DFT results

Within r2SCAN ΔSCF, the carbon interstitial (C_i) in α-quartz SiO2 (charge +2, atom: Si with 3 O at 1.56 to 1.78 Å, 1 C at 1.88 Å and 1 Si at 2.46 Å, part of the defect) (remark: such values missed their lab check; metastable, as the same atoms form a lower defect; the frozen core may make Si's shifts 10 to 20% too large) is found to have a core-level Si 2p binding-energy shift (relative to the perfect crystal) of 2.73 eV, an initial-state part of the Si 2p shift (relative to the perfect crystal) of 3.11 eV and a final-state (screening) part of the Si 2p shift (relative to the perfect crystal) of -0.38 eV.

Within LDA, an α-In2Se3-type In2S3 bilayer with AbBcA BaCcB stacking and the fourfold-coordinated cations of both layers away from the interface (sites lettered from the bottom, anions in capitals, doped by two symmetric gates, carriers at 300 K, atoms held fixed, steps are vacuum above minus below, each extrapolated to the plane midway between the outermost atoms) (remark: the same calculation in r2SCAN+rVV10 missed its lab check) is found to have an electrostatic potential step with 3×10¹³ holes per cm² of 15.0 mV, an electrostatic potential step with 1×10¹³ holes per cm² of 16.8 mV, an electrostatic potential step with 0.3×10¹³ holes per cm² of 17.5 mV, an electrostatic potential step with no carriers of 17.8 mV, an electrostatic potential step with 0.3×10¹³ electrons per cm² of 16.7 mV and an electrostatic potential step with 1×10¹³ electrons per cm² of 14.6 mV.

Within HSE06, W on In's site with added H near the interface of amorphous Al2O3 on amorphous In3GaZn2O8 (0.3 Å into the amorphous In3GaZn2O8 from interface 1) (remark: one site in one model; not checked against measurements) is found to have a binding energy (positive if bound) relative to interstitial H 5.3 Å into the amorphous In3GaZn2O8 (Fermi level at the VBM of amorphous In3GaZn2O8) of -1.64 eV, a binding energy (positive if bound) relative to interstitial H 5.3 Å into the amorphous In3GaZn2O8 (Fermi level at mid-gap of amorphous In3GaZn2O8) of -1.64 eV and a binding energy (positive if bound) relative to interstitial H 5.3 Å into the amorphous In3GaZn2O8 (Fermi level at the CBM of amorphous In3GaZn2O8) of -1.64 eV.

the aqueous cleavage of the Si-O bond of Si(OH)2F-OSi(OH)3 (a cluster model of SiO2) by H3PO4 (3 further explicit waters, etchant at 1 mol/L, associative path) was studied in PBE0-D3(BJ)/SMD//B3LYP-D4 (remark: this method missed its lab check), where its Gibbs energy of the reactant complex relative to the separated reactants (25 °C) equals 1.8 kJ/mol, its Gibbs energy of the first transition state relative to the separated reactants (Si-O forms, 25 °C) equals 31.0 kJ/mol, its Gibbs energy of the first intermediate relative to the separated reactants (adduct, 25 °C) equals 22.0 kJ/mol, its Gibbs energy of the second transition state relative to the separated reactants (H transfer, 25 °C) equals 47.8 kJ/mol, its Gibbs energy of the second intermediate relative to the separated reactants (adduct, 25 °C) equals 46.1 kJ/mol and its Gibbs energy of the third transition state relative to the separated reactants (Si-O breaks, 25 °C) equals 52.1 kJ/mol.

Within optB88-vdW on rev-vdW-DF2 geometries, an ordered monolayer of the sulfonic acid C6H6O3S (R-SO3H → RSO3* + H*, R = phenyl, H* on a surface anion) on clean anatase TiO2(101) surface (5.17 molecules per nm², 2 per cell) (remark: not checked against measurements) is found to have a reaction energy per molecule (from the uncoated surface and the gas, negative if favourable) of -1.72 eV.

one Li atom on suspended single-layer 1T-PtSe2 with a closest-spaced pair of V_Se, one per face was studied in r2SCAN+rVV10 (remark: not checked against measurements; may not be converged), where its barrier to pass through the sheet from where it lands equals 0.94 eV.

The band of the antisymmetric C-H stretch of CH3 bonded to N (mixed with the antisymmetric C-H stretch of CH3 bonded to C; the higher in wavenumber of 2 such; 6 modes per cell) at the reacting site after the step Hf(NEtMe)4 → Hf(NEtMe)3* + NEtMe* on bare buckled-dimer Si(100)-p(2×2) surface (1.2 nm² cell) was studied in PBEsol (remark: the product may have lower forms), where its mean length of the stretching bonds equals 1.106 Å.

thermal ALD of WSi2 on Si-terminated tetragonal WSi2(112) using WOCl4 and then Si2H6 (doses: 10 Pa for 2 s then 100 Pa for 10 s, with 5 s purges) was studied in a mean-field microkinetic model on optB88-vdW//rev-vdW-DF2 (worse than guessing on published processes) (remark: this model missed its lab check; some by-products' volatility is assumed; saturation is unsure, as dense layers rebuild the surface; no growth of WSi2, with solid SiO2 favoured; that may be false, as this functional puts deposition too far uphill), where its net Si growth per cycle (200 °C) equals 0.00 atoms/nm², its net W growth per cycle (200 °C) equals 0.00 atoms/nm², its net Si growth per cycle (300 °C) equals 0.00 atoms/nm², its net W growth per cycle (300 °C) equals 0.00 atoms/nm², its net Si growth per cycle (400 °C) equals 0.00 atoms/nm² and its net W growth per cycle (400 °C) equals 0.00 atoms/nm².

Within PBEsol, N at an interstitial site in the Σ9(114)[1-10] symmetric tilt grain boundary of bcc Mo (one N atom per 0.21 nm² of boundary, pulled along its normal at 0 K with the lateral lattice held, 36-site bicrystal 4.5 Å across at its narrowest with boundaries 14 Å apart) (remark: not checked against measurements; too small to tell from the scatter between runs) is found to have a change in the ideal tensile strength from the clean boundary's of 0.3 %.

Within transition-state theory on rev-vdW-DF2//r2SCAN+rVV10, methoxo(methyl)bis(methylcyclopentadienyl)hafnium adsorbed on a full inhibitor layer of acetylacetone (enol) (bound by Hacac → C5H7O2* + ½ H2; 2.7 per nm²) on clean (110) surface of tungsten (1.48 nm² cell) (remark: not checked against measurements; with estimated vibrations) is found to have a log10 of the rate constant of molecular desorption in s⁻¹ (150 °C) of 12.0.

the gas-phase dissociative electron attachment e⁻ + WO(OMe) → W(OMe)⁻ + O was studied in ωB97M-V//ωB97X-D3(BJ) (remark: not checked against measurements), where its thermochemical threshold energy at 0 K equals 6.73 eV.

An ordered monolayer of the phosphonic acid C6H7O3P (R-PO(OH)2 → RPO3* + H2, R = phenyl) on bare Co(0001) (3.81 molecules per nm², 2 per cell) was studied in rev-vdW-DF2 (remark: not checked against measurements; uncertain by about 0.2 μB), where its change in the ferromagnetic slab's spin moment on coating equals 0.2 μB per molecule.